Computed values

non-polar orthorhombic (Pbcn) HfO2 with Sc on 6.25% of the cation sites and Mo on 3.12% of the cation sites, stress-free, one quasi-random Hf29Sc2MoO64 cell
functional: r2SCAN+rVV10
remark: not checked against measurements
energy relative to the polar orthorhombic Pca2_1 phase: 55.3 meV per formula unit

Sr-doped tetragonal (P42/nmc) Hf0.25Zr0.75O2 with Sr on 6.25% of cation sites and compensating vacancies on 3.12% of O sites, stress-free, one quasi-random Zr23Hf7Sr2O62 cell
functional: LDA
remark: the same calculation in r2SCAN+rVV10 missed its lab check; the tetragonal cell is distorted, and is tetragonal only on average; nearer to cubic than to tetragonal
energy relative to the polar orthorhombic Pca2_1 phase: -39.2 meV per formula unit

yttrium and tungsten co-doped o-Hf0.5Zr0.5O2 (Pbcn), dopant contents 6.25% Y and 3.12% W of cation sites, stress-free, one quasi-random Zr15Hf14Y2WO64 cell
functional: PBEsol
remark: not checked against measurements
energy relative to the polar orthorhombic Pca2_1 phase: 79.0 meV per formula unit

P21/c ZrO2 co-doped with 6.25% Sc on the cation sublattice and 3.12% Cl on the anion sublattice, stress-free, one quasi-random Zr30Sc2O62Cl2 cell
functional: PBEsol
remark: not checked against measurements
energy relative to the polar orthorhombic Pca2_1 phase: -56.5 meV per formula unit

antipolar o-Hf0.5Zr0.5O2 (Pbca) with 6.25% of cation sites occupied by Ga and 6.25% by P, stress-free, one quasi-random Hf14Zr14Ga2P2O64 cell
functional: r2SCAN+rVV10
remark: not checked against measurements
energy relative to the polar orthorhombic Pca2_1 phase: 25.9 meV per formula unit

tetragonal HfO2:Sc,P (P42/nmc, 6.25% Sc and 6.25% P relative to all cations), stress-free, one quasi-random Hf28Sc2P2O64 cell
functional: r2SCAN+rVV10
remark: this method missed its lab check; the tetragonal cell is distorted, and is tetragonal only on average
energy relative to the polar orthorhombic Pca2_1 phase: -84.7 meV per formula unit

non-polar orthorhombic (Pbcn) Hf0.75Zr0.25O2 with Ti on 3.12% of the cation sites, stress-free, one quasi-random Hf23Zr8TiO64 cell
functional: PBEsol
remark: not checked against measurements
energy relative to the polar orthorhombic Pca2_1 phase: 64.6 meV per formula unit

antipolar orthorhombic (Pbca) ZrO2 with Eu on 6.25% of the cation sites and compensating vacancies on 1.56% of the O sites, stress-free, one quasi-random Zr30Eu2O63 cell
functional: r2SCAN+rVV10
remark: not checked against measurements
energy relative to the polar orthorhombic Pca2_1 phase: -7.9 meV per formula unit